Calculations on rhombohedral KSi2O4Br in R-3m, rhombohedral with r²SCAN+rVV10 yield a net spin moment of 0.00 Bohr magnetons per atom.